a single Pt adatom on monolayer MoS2 under 1.5% of biaxial tension was studied in transition-state theory on r²SCAN+rVV10 (remark: this method missed its lab check on barriers), where its adatom hop rate per path along the easy diffusion direction at 25 °C equals 9.1 s⁻¹, its adatom hop rate per path along the easy diffusion direction at 100 °C equals 1900 s⁻¹, its adatom hop rate per path along the easy diffusion direction at 250 °C equals 810000 s⁻¹ and its adatom hop rate per path along the easy diffusion direction at 400 °C equals 2.3e+07 s⁻¹.
a single S adatom on bare TiC(100) was studied in transition-state theory on RPBE with r²SCAN+rVV10's prefactor (remark: the same calculation in r2SCAN+rVV10 missed its lab check on barriers), where its adatom hop rate per path along the easy diffusion direction at 25 °C equals 7.5 s⁻¹, its adatom hop rate per path along the easy diffusion direction at 100 °C equals 1200 s⁻¹, its adatom hop rate per path along the easy diffusion direction at 250 °C equals 390000 s⁻¹ and its adatom hop rate per path along the easy diffusion direction at 400 °C equals 9.5e+06 s⁻¹.
Within transition-state theory on r²SCAN+rVV10, a single Ge adatom on bare NiSi(010), in the setting Pnma, whose b is the shortest axis (remark: this method missed its lab check on barriers; probably depends on the cell's size; the thin slab distorts; the surface is metastable, as it has a lower form) is found to have an adatom hop rate per path along the easy diffusion direction at 25 °C of 0.13 s⁻¹, an adatom hop rate per path along the easy diffusion direction at 100 °C of 66 s⁻¹, an adatom hop rate per path along the easy diffusion direction at 250 °C of 77000 s⁻¹ and an adatom hop rate per path along the easy diffusion direction at 400 °C of 3.9e+06 s⁻¹.
a Ga adatom on Al(100) was studied in transition-state theory on r²SCAN+rVV10 (remark: this method missed its lab check on barriers), where its adatom hop rate per path along the easy diffusion direction at 25 °C equals 8000 s⁻¹, its adatom hop rate per path along the easy diffusion direction at 100 °C equals 450000 s⁻¹, its adatom hop rate per path along the easy diffusion direction at 250 °C equals 4.5e+07 s⁻¹ and its adatom hop rate per path along the easy diffusion direction at 400 °C equals 5.7e+08 s⁻¹.
a Rh adatom on Zr(0001) was studied in transition-state theory on r²SCAN+rVV10 with PBEsol's prefactor (remark: this method missed its lab check on barriers; the adatom is metastable, as it's lower once it enters or rearranges the surface; the slab's magnetism may be an artefact), where its adatom hop rate per path along the easy diffusion direction at 25 °C equals 590000 s⁻¹, its adatom hop rate per path along the easy diffusion direction at 100 °C equals 1.3e+07 s⁻¹, its adatom hop rate per path along the easy diffusion direction at 250 °C equals 4.5e+08 s⁻¹ and its adatom hop rate per path along the easy diffusion direction at 400 °C equals 3.2e+09 s⁻¹.
one Pt adatom on the Ir(111) surface biaxially compressed by 1.5% was studied in transition-state theory on RPBE with r²SCAN+rVV10's prefactor (remark: not checked against measurements), where its adatom hop rate per path along the easy diffusion direction at 25 °C equals 1e+08 s⁻¹, its adatom hop rate per path along the easy diffusion direction at 100 °C equals 7.1e+08 s⁻¹, its adatom hop rate per path along the easy diffusion direction at 250 °C equals 6.6e+09 s⁻¹ and its adatom hop rate per path along the easy diffusion direction at 400 °C equals 2.3e+10 s⁻¹.
one Pt adatom on the Ti(0001) surface biaxially compressed by 1.5% was studied in transition-state theory on RPBE with PBEsol's prefactor (remark: not checked against measurements), where its adatom hop rate per path along the easy diffusion direction at 25 °C equals 2.2e+08 s⁻¹, its adatom hop rate per path along the easy diffusion direction at 100 °C equals 1.4e+09 s⁻¹, its adatom hop rate per path along the easy diffusion direction at 250 °C equals 1.1e+10 s⁻¹ and its adatom hop rate per path along the easy diffusion direction at 400 °C equals 3.6e+10 s⁻¹.
Within transition-state theory on PBEsol with r²SCAN+rVV10's prefactor, a lone Sn adatom on an octahedrally coordinated (1T) ZrS₂ monolayer (remark: the same calculation in r2SCAN+rVV10 missed its lab check on barriers) is found to have an adatom hop rate per path along the easy diffusion direction at 25 °C of 42000 s⁻¹, an adatom hop rate per path along the easy diffusion direction at 100 °C of 1.5e+06 s⁻¹, an adatom hop rate per path along the easy diffusion direction at 250 °C of 9.1e+07 s⁻¹ and an adatom hop rate per path along the easy diffusion direction at 400 °C of 8.7e+08 s⁻¹.
B/TaC(100) (single adatom, bare surface) was studied in transition-state theory on rev-vdW-DF2 with r²SCAN+rVV10's prefactor (remark: the same calculation in r2SCAN+rVV10 missed its lab check on barriers), where its adatom hop rate per path along the easy diffusion direction at 25 °C equals 9.3e+06 s⁻¹, its adatom hop rate per path along the easy diffusion direction at 100 °C equals 1.1e+08 s⁻¹, its adatom hop rate per path along the easy diffusion direction at 250 °C equals 2e+09 s⁻¹ and its adatom hop rate per path along the easy diffusion direction at 400 °C equals 9.6e+09 s⁻¹.
an In adatom on Rh(110) was studied in transition-state theory on r²SCAN+rVV10 with PBEsol's prefactor (remark: this method missed its lab check on barriers; the slab's magnetism may be an artefact), where its adatom hop rate per path along the easy diffusion direction at 25 °C equals 1.2e+07 s⁻¹, its adatom hop rate per path along the easy diffusion direction at 100 °C equals 1.3e+08 s⁻¹, its adatom hop rate per path along the easy diffusion direction at 250 °C equals 2e+09 s⁻¹ and its adatom hop rate per path along the easy diffusion direction at 400 °C equals 9e+09 s⁻¹.
Within transition-state theory on r²SCAN+rVV10, a Pb adatom on Ru(0001) (remark: this method missed its lab check on barriers; the program warned about an electronic state; only a scale, as the barrier is under 3 kT) is found to have an adatom hop rate per path along the easy diffusion direction at 25 °C of 9.3e+10 s⁻¹, an adatom hop rate per path along the easy diffusion direction at 100 °C of 1.4e+11 s⁻¹, an adatom hop rate per path along the easy diffusion direction at 250 °C of 2.3e+11 s⁻¹ and an adatom hop rate per path along the easy diffusion direction at 400 °C of 3e+11 s⁻¹.
Within transition-state theory on RPBE with r²SCAN+rVV10's prefactor, one Ru adatom on the Ag(111) surface biaxially compressed by 3% (remark: not checked against measurements; only a scale, as the barrier is under 3 kT) is found to have an adatom hop rate per path along the easy diffusion direction at 25 °C of 2.9e+11 s⁻¹, an adatom hop rate per path along the easy diffusion direction at 100 °C of 4.1e+11 s⁻¹, an adatom hop rate per path along the easy diffusion direction at 250 °C of 6.1e+11 s⁻¹ and an adatom hop rate per path along the easy diffusion direction at 400 °C of 7.6e+11 s⁻¹.
Within transition-state theory on RPBE with r²SCAN+rVV10's prefactor, a single Cr adatom on Re(0001) (remark: the same calculation in r2SCAN+rVV10 missed its lab check on barriers; functionals disagree on its spin) is found to have an adatom hop rate per path along the easy diffusion direction at 25 °C of 2.8e+10 s⁻¹ and an adatom hop rate per path along the easy diffusion direction at 100 °C of 6.6e+10 s⁻¹.
a single Cr adatom on Cl-terminated Si(111) (one Cl per surface Si atom) was studied in transition-state theory on r²SCAN+rVV10 (remark: this method missed its lab check on barriers; the adatom is metastable, as it's lower once it enters or rearranges the surface), where its adatom hop rate per path along the easy diffusion direction at 25 °C equals 6e+10 s⁻¹ and its adatom hop rate per path along the easy diffusion direction at 100 °C equals 1.4e+11 s⁻¹.
a single Ta atom adsorbed on the Pt(111) surface at a biaxial tensile strain of 1.5% was studied in transition-state theory on RPBE with PBEsol's prefactor (remark: not checked against measurements), where its adatom hop rate per path along the easy diffusion direction at 25 °C equals 2.4e+07 s⁻¹, its adatom hop rate per path along the easy diffusion direction at 100 °C equals 2.6e+08 s⁻¹, its adatom hop rate per path along the easy diffusion direction at 250 °C equals 3.9e+09 s⁻¹ and its adatom hop rate per path along the easy diffusion direction at 400 °C equals 1.8e+10 s⁻¹.
Within transition-state theory on PBEsol with r²SCAN+rVV10's prefactor, a single Zn adatom on bare InAs(110) (remark: the same calculation in r2SCAN+rVV10 missed its lab check on barriers) is found to have an adatom hop rate per path along the easy diffusion direction at 25 °C of 460000 s⁻¹, an adatom hop rate per path along the easy diffusion direction at 100 °C of 1.1e+07 s⁻¹, an adatom hop rate per path along the easy diffusion direction at 250 °C of 4.2e+08 s⁻¹ and an adatom hop rate per path along the easy diffusion direction at 400 °C of 3.1e+09 s⁻¹.
Os/MgO(100) (single adatom, bare surface) was studied in transition-state theory on rev-vdW-DF2 with r²SCAN+rVV10's prefactor (remark: the same calculation in r2SCAN+rVV10 missed its lab check on barriers; functionals disagree on its spin), where its adatom hop rate per path along the easy diffusion direction at 25 °C equals 990 s⁻¹, its adatom hop rate per path along the easy diffusion direction at 100 °C equals 59000 s⁻¹, its adatom hop rate per path along the easy diffusion direction at 250 °C equals 6.3e+06 s⁻¹ and its adatom hop rate per path along the easy diffusion direction at 400 °C equals 8.4e+07 s⁻¹.
Au/RuO₂(110) (single adatom, bare surface) was studied in transition-state theory on r²SCAN+rVV10 with rev-vdW-DF2's prefactor (remark: this method missed its lab check on barriers; the slab's magnetism may be an artefact), where its adatom hop rate per path along the easy diffusion direction at 25 °C equals 5.1e+06 s⁻¹, its adatom hop rate per path along the easy diffusion direction at 100 °C equals 6.5e+07 s⁻¹, its adatom hop rate per path along the easy diffusion direction at 250 °C equals 1.2e+09 s⁻¹ and its adatom hop rate per path along the easy diffusion direction at 400 °C equals 5.9e+09 s⁻¹.
Within transition-state theory on r²SCAN+rVV10, an isolated W adatom on Cu(111) with 25% Mg in the top layer (remark: not checked against measurements; functionals disagree on its spin; the added element's arrangement is assumed) is found to have an adatom hop rate per path along the easy diffusion direction at 25 °C of 0.0048 s⁻¹, an adatom hop rate per path along the easy diffusion direction at 100 °C of 4.3 s⁻¹, an adatom hop rate per path along the easy diffusion direction at 250 °C of 10000 s⁻¹ and an adatom hop rate per path along the easy diffusion direction at 400 °C of 760000 s⁻¹.
a single Sb adatom on clean α-Al₂O₃(0001) was studied in transition-state theory on HSE06//r²SCAN+rVV10 with r²SCAN+rVV10's prefactor (remark: the same calculation in r2SCAN+rVV10 missed its lab check on barriers), where its adatom hop rate per path along the easy diffusion direction at 25 °C equals 410 s⁻¹, its adatom hop rate per path along the easy diffusion direction at 100 °C equals 35000 s⁻¹, its adatom hop rate per path along the easy diffusion direction at 250 °C equals 5.7e+06 s⁻¹ and its adatom hop rate per path along the easy diffusion direction at 400 °C equals 9.6e+07 s⁻¹.
Within transition-state theory on rev-vdW-DF2, a single V adatom on bare Ti-terminated TiN(111) (remark: the same calculation in r2SCAN+rVV10 missed its lab check on barriers; the program warned about an electronic state; only a scale, as the barrier is under 3 kT) is found to have an adatom hop rate per path along the easy diffusion direction at 400 °C of 2.2e+11 s⁻¹.